{"compound": "Cd2FN(11-20) surface", "space_group": "R-3m", "system": "t_film = 5.2 Å", "method": "DFT-PBEsol", "mean distance to the nearest neighbour [Å]": 2.246, "distance between the film's outermost nuclei [Å]": 3.343, "shortest distance between two atoms [Å]": 2.159}
{"compound": "Al3Cu2(0001) surface", "space_group": "P-3m1", "system": "t_film = 10.0 Å", "method": "SevenNet-l3i5 (machine-learned potential)", "surface energy [J/m2]": 1.2}